First-principles data

- As2 Hf1 S2 Si2 [#164]: r2SCAN+D4 ΔE_f -0.84 eV atom⁻¹
- copper iron sulfide (CuFeS2) [#122]: r²SCAN ΔE_f -0.54 eV atom⁻¹ [lab value: formation enthalpy -45.5 kcal/mol (298 K)]
- K1 Lu1 Mg6 S6 Se2 [#166]: HSE ΔE_f -1.63 eV atom⁻¹
- orthorhombic I titanium dioxide: r2SCANh ΔE_f -3.31 eV atom⁻¹ [lab value: formation enthalpy -941.8 kJ/mol, or -3.254 eV/atom (brookite, 298 K)]
- Al2 Cu12 Ge1 S16 Zn1 [#121]: r²SCAN ΔE_f -0.53 eV atom⁻¹
- RbAu [Fm-3m]: r2SCANh ΔE_f -0.25 eV atom⁻¹
- Nb4 Ni1 Zr4 [#139]: r²SCAN ΔE_f -0.03 eV atom⁻¹
- Cr1 O6 Te1 Y1 [#163]: r2SCAN+U ΔE_f -2.41 eV atom⁻¹
- O8 Ti1 V5 [#8]: r2SCAN+U ΔE_f -2.51 eV atom⁻¹
- N4 Y1 Zr3 [#221]: r²SCAN ΔE_f -1.91 eV atom⁻¹
- K4 Te4 Zr1 [#14]: r²SCAN ΔE_f -1.24 eV atom⁻¹
- H4 Mg3 O1 [#166]: r2SCAN+rVV10 ΔE_f -0.90 eV atom⁻¹
- Al1 Ga1 O4 Zn1 [#74]: r²SCAN ΔE_f -2.44 eV atom⁻¹
- Cu1 Hg3 Pd5 [#107]: r²SCAN ΔE_f -0.19 eV atom⁻¹
- Se1 Si1 Ti1 [#129]: r²SCAN ΔE_f -0.94 eV atom⁻¹
- Li1 Mg1 N4 Y2 Zr1 [#160]: r²SCAN ΔE_f -1.54 eV atom⁻¹
- La2BeO4 [Pnma]: r²SCAN ΔE_f -3.35 eV atom⁻¹
- Cr1 Li1 Mg1 O8 P2 [#8]: r2SCAN+U ΔE_f -2.66 eV atom⁻¹
- Mg1 Nb2 Ni3 Sb4 [#122]: r²SCAN ΔE_f -0.22 eV atom⁻¹
- pyrochlore Lu2V2O7 [Fd-3m]: r2SCAN+U ΔE_f -3.18 eV atom⁻¹
- Ag1 As2 S2 Se4 Tl1 Zn2 [#23]: r²SCAN ΔE_f -0.44 eV atom⁻¹
- Bi2Ru2O7 [Fd-3m]: r²SCAN ΔE_f -1.23 eV atom⁻¹
- CdAlGe3Si3AsS [Cm]: r²SCAN ΔE_f -0.21 eV atom⁻¹
- As1 Rh4 Sc3 Te3 Ti1 [#23]: r2SCAN+rVV10 ΔE_f -1.11 eV atom⁻¹